Compound  Space group  System  Theory  Remark  Result
InGaAl5As7  P1, #1  neutral arsenic vacancy (site 3 of 7), 28-atom host supercell, chemical potentials taken from the elemental phases  PBE  -  ΔE_f 2.83 eV
GeSb2Se4  R3m  -  LDA  without LO-TO splitting  maximum zone-center phonon frequency (no LO-TO splitting) 215 cm⁻¹
WSeTe  P-3m1, #164  2D form, layer count 2  LDA  -  IP 4.40 eV
ZrNiSi2  Pmn21, #31  (100) facet, t_film = 3.8 Å  PBE  -  vacuum work function 4.34 eV
InSbSeTe2  R3m  sheet, 2 layers  vdW-DF-C09  -  cleaving energy 0.46 J m⁻²
ThAl2  Fd-3m  -  LDA  -  N(E) within ~0.4 eV of E_F 0.841 states/eV per atom
magnesium metasilicate  R32, #155  neutral oxygen vacancy (next to 2 Mg and 2 Si), 40-atom host supercell, chemical potentials taken from the elemental phases  MACE-MPA-0 (machine-learned potential)  -  ΔE_f 6.77 eV
Bi3SbTe6  Pm  sheet, 1 layer  PBE+D3(BJ)  -  E_form -0.11 eV per atom
CsK3Ag2SbBi  Pm, #6  -  r2SCAN+rVV10  doubtful: it includes the strain energy of another functional's geometry  ΔE_mix vs. Amm2 K4Ag2SbBi and Amm2 Cs4Ag2SbBi 13.56 meV atom⁻¹
GST225  Cm, #8  (010) facet, t_film = 6.0 Å  r2SCAN  -  IP 4.59 eV
AuAl  P21/m, #11  -  PET-OMat-S (machine-learned potential)  -  V/N 17.5 Å³ per atom
Y6GaBCPb  P4mm  -  LDA  -  volumetric mass density 6.094 g cm⁻³; mean NN distance 2.594 Å; a-axis lattice constant 4.830 Å; c-axis lattice parameter 9.731 Å; mean interatomic distance between boron and its 6 nearest neighbouring atoms 2.442 Å; mean interatomic distance between carbon and its 6 nearest neighbouring atoms 2.403 Å
rutile SnO2  P42/mnm  Bi substituting for Sn, under +3% of biaxial strain in the (001) plane, 1 in 8  r2SCAN  doubtful: it includes the strain energy of another functional's geometry  energy of substitution 3.07 eV
indium monoarsenide  Cmc21, #36  tellurium substitutional on arsenic, 6.25% Te doping, +1.2% biaxial strain in the (11-20) plane  PBE  -  computed HOMO-LUMO gap 0.000 eV
Hf3Ti3Mo2N4  C2  -  PBEsol  -  E_form -1.18 eV per atom
trimagnesium diphosphide  P-3m1, #164  (11-20) facet, t_film = 10.3 Å  PBE  -  CBM depth below vacuum 3.51 eV